DFT results

Task: estimate the r2SCAN+rVV10 result for Al6 cluster on Al(111) (lowest-energy flat-lying configuration).
Answer: closest Al···Al contact within the cluster 2.68 Å, closest contact with a surface Al atom 2.72 Å, total Hirshfeld spin moment of the cluster 0.0 μB and adhesion energy relative to the free cluster frozen in its supported geometry (positive = bound) 9.35 eV

Task: estimate the scalar-relativistic r2SCAN result for a single gas-phase pair of neutral Mo and La atoms (Mo → La (at rest), vs. E_lab, classical scattering on the repulsive part of V(r), lowest state found) (remark: not checked against measurements).
Answer: −(1/N)(dE/dx)_n at E = 169 eV 424 eV Å², −(1/N)(dE/dx)_n at E = 507 eV 845 eV Å², −(1/N)(dE/dx)_n at E = 1691 eV 1590 eV Å² and −(1/N)(dE/dx)_n at E = 5072 eV 2590 eV Å²

Task: estimate the r2SCAN result for Ge-site-doped SiGe (F-43m) with 8.7×10²⁰ Bi atoms per cm³ (3.7% of that sublattice) (ordered alloy supercell, periodic charge-neutral doping, pristine r2SCAN lattice constants, SOC not included) (remark: the same calculation in HSE06 missed its lab check).
Answer: rigid-band conductivity effective mass of the pure host at the same free-electron density 0.377 m_0 and unscreened intraband plasma energy ħω_p of the dopant-free host with the Fermi level rigidly shifted to the same electron density 1.78 eV

Task: estimate the r2SCAN+rVV10 result for the reaction [C8H17S]* + HfCl4 → Cl* + [C8H17S]HfCl3 at a full inhibitor layer of 1-octanethiol (bound by OctSH → C8H17S* + ½ H2; 6.1 per nm²), less one molecule per cell, on Cu (111), bare (A = 1.48 nm² per cell) (remark: not checked against measurements; from a constrained structure, not a true saddle; the products lie above the transition state; the top may be a constrained point on the way into the layer).
Answer: transition-state energy relative to the separated reactants 0.77 eV

Task: estimate the HSE06 result for Zr on In's site in ZnInGaO4 (space group R3m) (ordered model, charge +1) (remark: its small supercell probably lowers the symmetry).
Answer: separation between the zirconium atom and each of its 3 nearest oxygen atoms 2.11 Å, Zr–O bond-stretching force constant (3 nearest O neighbours) 5.4 eV/Å², 4th to 6th shortest Zr–O interatomic distance 2.16 Å and bond-stretching force constant k between Zr and its 4th through 6th closest O atoms 2.8 eV/Å²

Task: estimate the r2SCAN+rVV10 result for one Ar atom in HfSiO4 with an amorphous structure (energetically preferred site in one glass model, centered 2.76 Å from the nearest atom of the unperturbed network, closest approach Ar–O at 2.81 Å, guest at rest) (remark: a learned potential made the glass).
Answer: highest harmonic vibrational wavenumber of the guest in the rigid glass 150 cm^-1, 2nd highest harmonic frequency of the guest (host atoms fixed) 130 cm^-1 and rigid-host harmonic frequency ω of guest mode 3 (in descending order of frequency) 70 cm^-1

Task: estimate the PBEsol on HSE06 geometries result for interstitial N in ordered Hf0.5Zr0.5O2 (space group #7) (polar orthorhombic phase, Hf and Zr in alternate (001) planes, charge -2, spin 1/2, about C1 symmetry, nucleus: Hf with 8 O at 2.06 to 2.34 Å, 4.07 Å from the atom with the most spin) (remark: this charge is never the stable one).
Answer: site spin magnetisation (Voronoi-cell integration) 0.025 electrons

Task: estimate the transition-state theory on ωB97M-V//r2SCAN+rVV10 with a CCSD(T) cluster correction result for the reaction Si2H6(g) + H* → SiH3* + SiH4(g) (exchange with a surface group; the molecule's Si atom gives one of its own H atoms to the leaving group, and takes the surface's) at a surface Si atom on H-passivated Si(001)-(2×1) with one C atom immediately below the reaction site (A = 2.36 nm² per surface cell) (remark: not checked against measurements).
Answer: log10 k (s⁻¹) for barrier crossing from the adsorbed state, 800 °C 2.8 and log10 k (s⁻¹) for barrier crossing from the adsorbed state, 1000 °C 4.3

Task: estimate the DD-r2SCAN result for Zn on Si's site next to interstitial O in diamond cubic Si (space group Fd-3m) (in its lowest form at each charge) (remark: the pair may not be bound).
Answer: min eig(Pij), elastic dipole tensor, q = -2, EF − E_VBM = 0 (positive for expansion) 2.8 eV, elastic dipole P_mid (intermediate eigenvalue, positive for outward expansion of the crystal), charge -2, EF = VBM 3.0 eV and largest principal value of the elastic dipole tensor in charge state -2 with the Fermi level at the VBM (positive for lattice expansion) 16.6 eV

Q: What does ωB97M-V/SMD//B3LYP-D4 with no outer waters give for aqueous [RuF5(OH)]³⁻ (octahedral, doublet)?
A: The lowest Wiberg index of any ruthenium–fluorine bond is 0.32, the greatest Wiberg index W(Ru–F) is 0.39 and the Wiberg bond index (WBI) between Ru and the hydroxo ligand is 0.57.

Q: What does RPBE//r2SCAN+rVV10 give for the reaction H(g) → H(surface) on rearranged form of bare C54-TiSi2(001), after adsorbing 11.5 H per nm² (1.57 nm² cell) (remark: not checked against measurements; a rebuilt layer, which a real surface needn't reach)?
A: The average reaction energy from zero to this coverage is -2.29 eV.

Q: What does r2SCAN give for an O atom (bonded to 2 Ga and 1 Zn; 2.87 Å from the defect) at an O vacancy holding one H (charge +1; as H on metal; the missing O was bonded to 3 Ga; nearest metals Ga at 1.9 Å, Ga at 2.3 Å, Ga at 2.3 Å, Zn at 2.5 Å and Ga at 3.4 Å) in amorphous oxide with a metal composition of In:Ga:Zn = 1:2:1 (remark: not checked against measurements; a learned potential made the glass; without the cell's charged background, about 0.2 eV higher per unit of positive charge; with the core hole its sign may differ)?
A: The initial-state ΔBE(O 1s) vs. the O mean in the defect-free film is -0.09 eV and the O 1s BE shift (initial state only, same atom, defective minus pristine) is 0.13 eV.

Task: estimate the HSE06 result for interstitial N in baddeleyite (zirconium oxide) (lowest-energy structure taken separately for each charge) (remark: the supercell may bias an open shell's anisotropy; not checked against measurements).
Answer: gradient of formation energy against tensile biaxial strain, (001) plane, charge +2, p-type limit (EF at VBM) -86 meV/% and strain derivative of the defect formation energy under uniaxial tension along [100], charge state +2, Fermi level at the VBM 11 meV/%

Task: estimate the r2SCAN+rVV10 result for bis(ethylcyclopentadienyl)ruthenium adsorbed on a full inhibitor layer of butyl(dimethylamino)dimethylsilane (bound by SiMe2(nBu)(NMe2) + H* → SiC6H15* + C2H7N; 0.7 per nm²) on methyl-functionalized amorphous SiO2 (model of SiOCH) with 2.8 Si-CH3/nm² and 1.4 OH/nm² (A = 1.45 nm² per cell) (remark: one patch of a glass that a learned potential made; the slab may have a lower form).
Answer: shortest adsorbate–surface C–H distance (C of the adsorbate, H of the surface) 2.58 Å, height of the precursor Ru atom above the topmost heavy atom of the undisturbed layer 0.7 Å and net Bader charge on the adsorbed molecule 0.02 e

Q: What does r2SCAN+rVV10 give for the reaction Hf(OtBu)4 → C16H35HfO4* + H* (by C-H scission; Hf(OtBu)4 = tetrakis(tert-butoxo)hafnium) at a full inhibitor layer of butanethiol (bound by BuSH → C4H9S* + ½ H2; 5.7 per nm²), less one molecule per cell, on Ru (0001), bare (A = 1.57 nm² per cell) (remark: not checked against measurements)?
A: The transition-state energy relative to the separated reactants is 1.23 eV, the activation energy from the adsorbed state is 2.06 eV, the change in transition-state energy on inhibition, inhibited minus uninhibited, most favourable site on each surface is 3.55 eV and the reaction energy from the separated reactants to the adsorbed products is 0.83 eV.

Q: What does CCSD(T)//ωB97X-D3(BJ) give for the EI fragmentation Rh(CO)(NO) + e⁻ → [NO]⁺ + Rh(CO) + 2e⁻ (gas phase) (remark: not checked against measurements; some of this molecule's thresholds have a large triples correction)?
A: The thermochemical threshold at 0 K is 11.72 eV.

Task: estimate the r2SCAN on r2SCAN+rVV10 geometries result for the reaction B-O + HF → B-F + H-O of one molecule with one B-O bond in BPSG (Si28B6P4O75 model, Si:B:P = 14:3:2) (at one 1.36 Å bond of the attacked BO3 unit, selected for low transition-state energy, the leaving O bridging 1 B and 1 Si at an angle of 139°) (remark: the same calculation in r2SCAN+rVV10 missed its lab check on reaction energies; the glass is a bond-switching model; the attacked bond doesn't fully break).
Answer: energy of reaction from the separated gas molecule and glass, negative when energetically favored -0.18 eV

Q: What does LC-ωPBE + transition-state theory with a kT/h prefactor give for a silicon dangling bond with two silicon back bonds and one oxygen back bond near the interface of lanthanum-doped HfO2 on SiO2/Si(001) (0.4 Å into the Si from interface 4, the lower (001) face of Si against SiO2, total charge 0, reaction: Si• + H2 → Si-H + H) (remark: one path at one site in one model; the released atom ends up bonded, not free; the same calculation in HSE06 missed its lab check)?
A: The log10(k_forward [s⁻¹]), ZPE included, at 125 °C is 1.2, the log10(k_forward [s⁻¹]), ZPE included, at 400 °C is 6.2, the zero-point-corrected log10 of the reverse reaction rate in s⁻¹ at 125 °C is -6.3 and the zero-point-corrected log10 of the reverse reaction rate in s⁻¹ at 400 °C is 1.8.

Task: estimate the rev-vdW-DF2 with HSE06 band edges result for interstitial Li in h-boron nitride (Δμi = 0 for all elements, relative to the elemental phases) (remark: a lower state may be missing; not checked against measurements).
Answer: formation energy (EF = Eg/2) 0.01 eV and defect charge state q (EF at midgap) 1 e

Task: estimate the PBEsol + Boltzmann transport result for CaNiN (calcium nickel nitride) (space group #131) (remark: the same calculation in r2SCAN missed its lab check).
Answer: ρph along the a axis at 673 K 7.69 micro-ohm cm, c-axis phonon-limited resistivity at 673 K 269 micro-ohm cm and average electrical resistivity over crystal directions at 673 K, phonon scattering only 11.4 micro-ohm cm

Q: What does scalar-relativistic PBE0 give for an isolated pair of neutral Be and Mg atoms (lowest electronic state found, relative to the separate atoms) (remark: not checked against measurements)?
A: The V(r = 2 Å) is 1.404 eV, the V(r = 2.2 Å) is 0.588 eV, the V(r = 2.4 Å) is 0.161 eV and the V(r = 2.6 Å) is -0.049 eV.

Q: What does scalar-relativistic r2SCAN give for a single gas-phase pair of neutral V and Ga atoms (lowest electronic state found, relative to the separated-atom limit) (remark: not checked against measurements)?
A: The V(r = 0.6 Å) is 640.9 eV, the V(r = 0.7 Å) is 374.0 eV and the V(r = 0.8 Å) is 232.5 eV.

Task: estimate the HSE06 result for polar orthorhombic (Pca21) HfO2 with Bi on 12.5% of the cation sites and compensating vacancies on 3.12% of the O sites (fully relaxed Hf28Bi4O62 supercell, one special quasi-random structure) (remark: not checked against measurements).
Answer: computed Eg (counting any defect levels) 3.81 eV

Q: What does PBEsol give for Au at the Cu/β-Si3N4 coincidence phase boundary, (111) plane of Cu against (0001) plane of β-Si3N4 (one solute atom per 0.50 nm², with Si3N4 strained -0.3% and -0.3% to fit a 9:1 surface-cell match at 0° rotation) (remark: the same calculation in r2SCAN missed its lab check; an idealized interface, with no sites tried inside the Si3N4; the conductor would break within itself first; the fracture surfaces are metastable; includes a transfer of charge that parted faces wouldn't have)?
A: The Rice-Wang strengthening energy per solute atom (positive = strengthening, negative = embrittling), solute remaining on the Si3N4 surface is 1.14 eV.